Calculated properties

reaction Ru(CH2CHCHCH2)(PhEt)* → Ru(CH2CHCHCH)(PhEt)* + H* on Ru(0001) precovered with 1.3 PhEt per nm², 1.59 nm² cell, PhEt: ethylbenzene by rev-vdW-DF2 → C-H distance in the transition state (breaking bond) 1.49 Å, magnitude of the transition state's imaginary frequency (rigid slab) 753 cm-1, net Bader charge on the adsorbate in the transition state -0.87 e, zero-point correction to the forward barrier -0.24 eV
HCHO* → HCO* + H* on the Si-terminated C54-TiSi2(111) surface by rev-vdW-DF2 → C-H distance in the transition state (breaking bond) 1.71 Å, magnitude of the transition state's imaginary frequency (rigid slab) 889 cm-1, net Bader charge on the adsorbate in the transition state -1.75 e, zero-point correction to the forward barrier -0.16 eV
CH3CO* → CH2CO* + H* on Ir(111) precovered with 15.5 Zn/nm², simulation cell of 1.03 nm² in the surface plane by rev-vdW-DF2 → C-H distance in the transition state (breaking bond) 1.80 Å, magnitude of the transition state's imaginary frequency (rigid slab) 688 cm-1, net Bader charge on the adsorbate in the transition state -0.89 e, zero-point correction to the forward barrier -0.20 eV
surface reaction CHCHCHCHC(a) → CCHCHCHC(a) + H(a) on the Si termination of hexagonal MoSi2(10-11) by rev-vdW-DF2 → C-H distance in the transition state (breaking bond) 1.65 Å, magnitude of the transition state's imaginary frequency (rigid slab) 1337 cm-1, net Bader charge on the adsorbate in the transition state -2.99 e, zero-point correction to the forward barrier -0.20 eV
reaction Ni(iPr-dad)2* → Ni(CH3CH(CH3)NCHCHNC(CH3)CH3)(iPr-dad)* + H* on Ni/Si-terminated NiSi(111), iPr-dad: 1,4-diisopropyl-1,4-diazabutadiene by rev-vdW-DF2 → C-H distance in the transition state (breaking bond) 1.48 Å, magnitude of the transition state's imaginary frequency (rigid slab) 654 cm-1, net Bader charge on the adsorbate in the transition state -0.54 e, zero-point correction to the forward barrier -0.18 eV
the reaction C2H4* → CH2CH* + H* on Rh(111) precovered with 6.0 CH3C per nm², 1.01 nm² cell by rev-vdW-DF2 → C-H distance in the transition state (breaking bond) 1.60 Å, magnitude of the transition state's imaginary frequency (rigid slab) 774 cm-1, net Bader charge on the adsorbate in the transition state -0.26 e, zero-point correction to the forward barrier -0.16 eV
dissociation of adsorbed CH2CCH into adsorbed CHCCH and an adsorbed H atom on Si-terminated IrSi(011) (axes b < a < c) by rev-vdW-DF2 → C-H distance in the transition state (breaking bond) 1.72 Å, magnitude of the transition state's imaginary frequency (rigid slab) 754 cm-1, net Bader charge on the adsorbate in the transition state -1.49 e, zero-point correction to the forward barrier -0.16 eV
reaction NbH3Cp2* → NbH3(cyclo[CCHCHCHCH])(Cp)* + H* on Si-terminated NbSi2(10-12) by rev-vdW-DF2 (remark: the barrier may be far too high, as the path may not begin at the reactant's lowest pose) → C-H distance in the transition state (breaking bond) 1.44 Å, magnitude of the transition state's imaginary frequency (rigid slab) 801 cm-1, net Bader charge on the adsorbate in the transition state -1.28 e, zero-point correction to the forward barrier -0.20 eV
reaction Pt(cod)* → Pt(cyclo[CH2CH2CHCHCH2CHCHCH])* + H* on Si-terminated PtSi(011) (axes b < a < c), cod: 1,5-cyclooctadiene by rev-vdW-DF2 → C-H distance in the transition state (breaking bond) 1.59 Å, magnitude of the transition state's imaginary frequency (rigid slab) 747 cm-1, net Bader charge on the adsorbate in the transition state -1.01 e, zero-point correction to the forward barrier -0.19 eV
the reaction cyclo[C(CH3)CH2CH2CH2CH2]* → cyclo[C(CH3)CH2CH2CH2CH]* + H* on Pt(111) by rev-vdW-DF2 → C-H distance in the transition state (breaking bond) 1.48 Å, magnitude of the transition state's imaginary frequency (rigid slab) 710 cm-1, net Bader charge on the adsorbate in the transition state 0.26 e, zero-point correction to the forward barrier -0.11 eV
CH3C(CH2)CH3* → CH3C(CH2)CH2* + H* on Mo(321) by rev-vdW-DF2 → C-H distance in the transition state (breaking bond) 1.47 Å, magnitude of the transition state's imaginary frequency (rigid slab) 877 cm-1, net Bader charge on the adsorbate in the transition state -0.68 e, zero-point correction to the forward barrier -0.13 eV
reaction cyclo[CH2CH2CH2CH2CHCH]* → cyclo[CH2CH2CH2CHCHCH]* + H* on Si-terminated TiSi(210) (axes b < c < a) by rev-vdW-DF2 → C-H distance in the transition state (breaking bond) 1.55 Å, magnitude of the transition state's imaginary frequency (rigid slab) 866 cm-1, net Bader charge on the adsorbate in the transition state -0.82 e, zero-point correction to the forward barrier -0.17 eV